Calculated properties

WNbO4 (space group Cmmm), (010) surface plane, 7.0 Å film
functional: GGA-PBEsol
avg. NN distance rNN: 1.946 Å
distance between the top and bottom atomic planes of the slab: 6.864 Å
separation of the closest pair of atoms: 1.887 Å

trirutile MgSb2O6, (100) surface plane, 4.7 Å film
functional: MS2
remark: doubtful: it includes the strain energy of another functional's geometry
E_surf: 1.42 J/m2